{"compound": "C3 Cd2 Mg1 N6", "space_group": "C2/m", "method": "DFT (PBEsol)", "remark": "doubtful", "average electron effective mass [m0]": 0.70}
{"compound": "Ge4 Se1 Te3", "space_group": "R3m", "method": "DFT (PBEsol)", "average electron effective mass [m0]": 0.24}
{"compound": "Cd1 Mg1 O3 Zn1", "space_group": "Cm", "method": "r2SCAN meta-GGA", "average electron effective mass [m0]": 0.21}
{"compound": "Ga2 Hf1 Mo1 O8", "space_group": "Cm", "method": "DFT (PBEsol)", "remark": "doubtful", "average electron effective mass [m0]": 2.35}
{"compound": "yttrium orthotantalate", "space_group": "P2_1/c", "method": "DFT (PBE)", "average electron effective mass [m0]": 0.66}
{"compound": "BiSi2NbO8", "space_group": "I-4m2", "method": "r2SCAN meta-GGA", "average electron effective mass [m0]": 1.56}
{"compound": "Ag1 Cl5 Cu2 Li2", "space_group": "C2/m", "method": "DFT (PBEsol)", "average electron effective mass [m0]": 0.35}
{"compound": "Ge5 Si3 Sn2", "space_group": "C2", "method": "r2SCAN meta-GGA", "average electron effective mass [m0]": 0.26}
{"compound": "InGaSe2", "space_group": "Pm", "method": "DFT-LDA", "remark": "doubtful: the gap is so narrow that the bands may be inverted", "average electron effective mass [m0]": 0.06}
{"compound": "Al2 Ga4 S3 Se3", "space_group": "Cm", "method": "PBEsol+D3(BJ)", "remark": "doubtful", "average electron effective mass [m0]": 0.42}
{"compound": "ScInAl6N8", "space_group": "Cm", "method": "r2SCAN meta-GGA", "average electron effective mass [m0]": 0.35}
{"compound": "Pb4 S2 Sn1 Te3", "space_group": "R-3m", "method": "BLYP", "average electron effective mass [m0]": 0.17}